Calculated properties

Formula, Symmetry, Case, Theory, Remark, Result
Sn3CuOs2Nb3(100), "Cc, no. 9", -, r2SCAN meta-GGA, may be polar, surface energy 1.90 J/m²
PdSb2F14, P-1, -, r2SCAN+rVV10, -, calculated band gap 0.60 eV
LiAs4O6I(0001), "P6/mmm, no. 191", -, r2SCAN+rVV10, -, surface energy 0.12 J/m²
IrPtCl7F(001), "C2, no. 5", -, r2SCAN+rVV10, -, surface energy 0.13 J/m²
OsReSi3(101), "P-4c2, no. 116", -, r2SCAN meta-GGA, -, surface energy 1.83 J/m²
Li2Cs7Si2O8(100), "P-1, no. 2", -, DFT (PBE), -, work function 1.79 eV
"GaP–GaAs alloy (38% GaAs) doped with Be to 10^19.3 cm⁻³, grown at 720 °C, anion share 0.5 and a hydrogen partial pressure of 10^−1 bar, with a post-growth anneal at 550 °C", -, -, r2SCAN, "in holes, at the solubility limit", log10 of the doping limit per cm³ 20.11
molybdenum diarsenide, "C2/m, no. 12", -, r2SCAN meta-GGA, -, formation energy -0.27 eV per atom
Pt2ErSi2, "I4/mmm, no. 139", -, r2SCAN meta-GGA, -, formation energy -1.08 eV per atom
Dy5Pd2Pt, Cmcm, -, r2SCAN meta-GGA, 4f levels left out, calculated band gap 0.00 eV
Pd2In2O7, Fd-3m, -, HSE06 hybrid DFT, -, calculated least direct gap 3.36 eV
cubic Ca3PCl3, -, -, r2SCAN+rVV10, -, calculated band gap 2.11 eV
Ba2CsBr3Cl2, "P21/c, no. 14", -, an estimate of Eu²⁺'s light (r2SCAN+U ΔSCF and a learned potential's force constants), -, estimated Stokes shift of Eu²⁺ 0.15 eV; estimated width of Eu²⁺'s emission band at 300 K 150 meV
KHg2-type Al2Sr, -, -, DFT (PBE), -, formation energy -0.26 eV per atom
WSiO5(010), "Cc, no. 9", -, r2SCAN+rVV10, -, surface energy 2.17 J/m²
IrSrBa(331), "F-43m, no. 216", -, DFT (PBE), -, surface energy 0.46 J/m²
LiPN2, I-42d, -, r2SCAN meta-GGA, -, magnetic moment 0.00 μB per atom
NaOH, Cmc21, (010) surface, r2SCAN+rVV10, -, surface energy 0.23 J/m²
"SiO2 (ATO, 340 K, 2 bar)", -, "CF4 diluted to 10% in N2, regeneration pressure 0.02 bar", PBE-D4, -, working capacity 0.310 mmol/g
"negatively charged NV center in cubic SiC strained by (−2%, +2%, −2%)", -, -, "PBE (216 sites)", -, zero-field splitting D 969.6 MHz; rhombic splitting E 7.27 MHz; contact coupling a of ¹³C at C1 58.7 MHz; dipolar coupling b of ¹³C at C1 21.3 MHz
MoTa, "Pm-3m, no. 221", -, r2SCAN+rVV10, -, magnetic moment 0.00 μB per atom
TlAs4O6Br, "P6/mmm, no. 191", -, optB86b-vdW, -, calculated band gap 3.05 eV
Rh2BaSi2(001), "I4/mmm, no. 139", -, r2SCAN meta-GGA, -, surface energy 0.86 J/m²
"NV⁻ center in diamond with Si at the back site under (+0.1, +0.1, 0)% strain (0.65% ¹³C, 6% ²⁹Si)", -, -, r2SCAN hyperfine tensors, -, nuclear memories per centre 0.308